Formula & Symmetry & Case & Functional & Remark & Result \\
\hline
hexagonal diiron phosphide & - & - & r²SCAN+rVV10 & doubtful & density of states within about 0.4 eV of the Fermi energy 0.573 states/eV per atom; spin polarization around the Fermi energy -62.06 % \\
CsCl-type MgRh & Pm-3m & neutral B interstitial, 32-atom cell & PBEsol & - & density of states within about 0.4 eV of the Fermi energy 0.556 states/eV per atom \\
HfZr3CN3 & Amm2, No. 38 & - & PBEsol & - & density of states within about 0.4 eV of the Fermi energy 0.280 states/eV per atom \\
Mg2Cd2SeTe3 & Pmmm & - & PBEsol & - & density of states within about 0.4 eV of the Fermi energy 0.176 states/eV per atom \\
diplatinum silicide (Pt2Si) & P31m, No. 157 & Sb atom occupying a Si lattice site (Sb_Si) (9-fold site), 1 out of 9 & PBE & - & density of states within about 0.4 eV of the Fermi energy 0.153 states/eV per atom \\
InSc5N5Sb & P3m1 & Mg substituting for Sc (site 5 of 5), 1 in 15 & r²SCAN+SOC & - & density of states within about 0.4 eV of the Fermi energy 0.146 states/eV per atom \\
TaWCo6 & P-6m2, No. 187 & Ni atom occupying a Co lattice site (Ni_Co) (site 2 of 2), 16.7% Ni doping, +0.75% biaxial strain in the (0001) plane & LAK & - & density of states within about 0.4 eV of the Fermi energy 0.757 states/eV per atom \\
LiRuZn2 & Fm-3m & - & LDA & - & density of states within about 0.4 eV of the Fermi energy 0.506 states/eV per atom \\
gamma′-TaCo3 & - & - & PBE & - & density of states within about 0.4 eV of the Fermi energy 1.051 states/eV per atom \\
NbAl & Cmmm & - & PBEsol & - & density of states within about 0.4 eV of the Fermi energy 0.544 states/eV per atom \\
GdRuPdSi2 & I-4m2 & neutral Si vacancy, 25-atom cell & PBE & - & density of states within about 0.4 eV of the Fermi energy 0.611 states/eV per atom; spin polarization around the Fermi energy -16.14 %; total magnetic moment per cell 35.37 μB; maximum spin magnetic moment on a single atom 6.975 μB \\
Ti2AlN MAX phase & - & - & PBEsol & - & density of states within about 0.4 eV of the Fermi energy 0.454 states/eV per atom \\
ScRu & R-3m & neutral Ru vacancy, under +2% of biaxial strain in the (111) plane, 32-atom cell & LDA & - & density of states within about 0.4 eV of the Fermi energy 0.841 states/eV per atom \\
TaW & Cmmm, No. 65 & - & r²SCAN & - & density of states within about 0.4 eV of the Fermi energy 0.701 states/eV per atom \\
LaRu3B2 & P6/mmm & Y substituting for La, 25% Y & PBEsol & - & density of states within about 0.4 eV of the Fermi energy 0.722 states/eV per atom \\
ZrTaVSi6 & P2, No. 3 & - & PBE & - & density of states within about 0.4 eV of the Fermi energy 0.311 states/eV per atom; ΔH_mix relative to ZrTa2Si6 (C222) and ZrV2Si6 (C222) 6.579 meV per atom \\
SrPtSi & P213, No. 198 & - & PBEsol & - & density of states within about 0.4 eV of the Fermi energy 0.261 states/eV per atom \\
NiAl3 & Cmmm & Si substituting for Al (next to 10 Al and 2 Ni), 1 in 24 & PBEsol & - & density of states within about 0.4 eV of the Fermi energy 0.423 states/eV per atom \\
MgAl & P2/m & - & LDA & - & density of states within about 0.4 eV of the Fermi energy 0.433 states/eV per atom \\
FePtNi & P3m1, No. 156 & -1% biaxial strain in the (0001) plane & PBE & - & density of states within about 0.4 eV of the Fermi energy 0.950 states/eV per atom; spin polarization around the Fermi energy -52.77 %; maximum spin magnetic moment on a single atom 2.807 μB \\
A15 V3Sn & Pm-3n & Pb substituting for Sn, 12.5% Pb & r²SCAN+rVV10 & doubtful & density of states within about 0.4 eV of the Fermi energy 1.072 states/eV per atom \\
TaW3S4Se4 & P3m1 & - & PBE+D3(BJ) & - & density of states within about 0.4 eV of the Fermi energy 0.193 states/eV per atom \\
TaWMoSi6 & Fmm2 & neutral Si vacancy (next to 1 Mo, 5 Si, 3 Ta and 1 W), 27-atom cell & rSCAN & doubtful: the average over energy may be far from the value at the Fermi level itself, and can even change the other way & density of states within about 0.4 eV of the Fermi energy 0.343 states/eV per atom \\
zinc metagermanate (ZnGeO3) & Cm, No. 8 & - & PBEsol & doubtful & density of states within about 0.4 eV of the Fermi energy 0.034 states/eV per atom \\